| Compound | Symmetry | Case | Functional | Result |
|---|---|---|---|---|
| Nb2ReSe4Te2 | P3m1 | - | r2SCAN+rVV10 | DOS near EF (about ±0.2 eV) 0.857 states/eV per atom |
| Ga2Pd3Ni3 | Pmmm | - | PBEsol | DOS near EF (about ±0.2 eV) 0.920 states/eV per atom; spin polarization near the Fermi level -38.60 %; polycrystalline shear modulus in the Voigt-Reuss-Hill approximation 65.42 GPa; modulus of elasticity (Hill average) 176.4 GPa; maximum local spin moment 0.402 μB; Poisson's ratio (Hill) 0.348 |
| RuNi2Al3 | P-3m1 | - | HSE06 | DOS near EF (about ±0.2 eV) 0.351 states/eV per atom |
| NbTiAs | P4/nmm | using the TiNbSb cell parameters | SCAN+rVV10 | DOS near EF (about ±0.2 eV) 0.654 states/eV per atom |